DFT results

Compound; Case; Functional; Remark; Φ (with adsorbate) [eV]
bare CoSi2(111), ending in a Si-Co-Si trilayer; reacted MoF6 (split into F4Mo (on Co and Si) and 2 × F (on Si)), coverage 0.91 per nm²; r2SCAN on r2SCAN+rVV10 geometries; other products may be lower; 5.49
pristine NiSi(010) in the Pnma setting with b as the smallest lattice parameter; adsorbed atomic Br, surface coverage 0.89 nm⁻²; r2SCAN on r2SCAN+rVV10 geometries; "the thin slab distorts; the surface is metastable, as it has a lower form"; 4.91
bare (110) face of NiAl; intact adsorbed thiophene, surface coverage 1.08 nm⁻²; r2SCAN on r2SCAN+rVV10 geometries; -; 4.05
Ru(0001), with a full layer of H in fcc hollows; intact adsorbed 1,2,4-triazole, coverage 0.99 per nm²; r2SCAN on r2SCAN+rVV10 geometries; -; 4.50
uncovered (111) face of iridium; intact adsorbed Pt(MeCp)Me3, surface coverage 0.98 nm⁻²; r2SCAN on r2SCAN+rVV10 geometries; -; 3.69
bare (110) face of RuAl; intact adsorbed tricarbonyl(2,3-dimethylbutadiene)ruthenium, surface coverage 1.00 nm⁻²; r2SCAN on r2SCAN+rVV10 geometries; at best metastable, as a reacted form is lower; 4.24
uncovered (110) face of molybdenum; intact adsorbed AlMe2Cl, surface coverage 0.89 nm⁻²; r2SCAN on r2SCAN+rVV10 geometries; at best metastable, as a reacted form is lower; 4.16
bare W(110); intact adsorbed acetylacetone (enol), coverage 0.88 per nm²; r2SCAN on r2SCAN+rVV10 geometries; -; 3.86
bare Cu(111); intact adsorbed SO2, coverage 1.14 per nm²; r2SCAN on r2SCAN+rVV10 geometries; -; 5.06
bare TiN(100); intact adsorbed PH3, coverage 0.86 per nm²; r2SCAN on r2SCAN+rVV10 geometries; -; 2.41
uncovered (111) face of rhodium; adsorbed product of the step N2H4 → NHNH2* + H* (N2H4 dissociates at a bond to H), surface coverage 1.01 nm⁻²; r2SCAN on r2SCAN+rVV10 geometries; the product may have lower forms; 4.07
bare C54-TiSi2(001); intact adsorbed iPrOH, coverage 0.64 per nm²; r2SCAN on r2SCAN+rVV10 geometries; "the thin slab distorts; the surface is metastable, as it has a lower form"; 3.12